First-principles data

When Sc$_2$Re$_2$C$_3$ (scandium rhenium carbide) (C2/m) is calculated with r2SCAN, the net spin moment is 0.0 μB per atom.

When Cl1 I1 N1 (C2/m) is calculated with r2SCAN+rVV10, the net spin moment is 0.0 μB per atom.

When Br4 N1 Nb1 Pt1 (C2) is calculated with r2SCAN+rVV10, the net spin moment is 0.0 μB per atom.

When ThAu$_2$N (thorium gold nitride) (Cmcm) is calculated with r2SCAN, the net spin moment is 0.0 μB per atom.

We ran r2SCAN+rVV10 on TlBiHg$_2$Te$_4$ (thallium bismuth mercury telluride) (P$\bar{3}$m1) and found that its net spin moment is 0.0 μB per atom.

We ran r2SCAN+rVV10 on KBiSe2 (R-3m) and found that its net spin moment is 0.0 μB per atom.

When rock-salt TiN (Fm-3m) is calculated with r2SCAN+rVV10, the net spin moment is 0.0 μB per atom.

When MgGa$_2$Te$_4$ (magnesium gallium telluride) (I$\bar{4}$) is calculated with r2SCAN, the net spin moment is 0.0 μB per atom.